First-principles data

Ta4N3 in I4/mmm, H trapped at a vacancy of N, the lowest of the inequivalent N sites by DFT (r2SCAN) (remark: not checked against measurements; a site further from the vacancy may bind it more) => log10 of the vacancy concentration per host atom required to trap 50% of the H at 100 °C -1.1, log10 of the vacancy concentration per host atom required to trap 50% of the H at 400 °C -0.8, log10 of the vacancy concentration per host atom required to trap 50% of the H at 800 °C -0.7
TiTaN2 in I41/amd, H trapped at a vacancy of Ti by RPBE on rescaled r²SCAN geometries (remark: not checked against measurements; the real crystal is probably full of vacancies, unlike this ideal one) => log10 of the vacancy concentration per host atom required to trap 50% of the H at 100 °C -15.1, log10 of the vacancy concentration per host atom required to trap 50% of the H at 400 °C -8.5, log10 of the vacancy concentration per host atom required to trap 50% of the H at 800 °C -5.5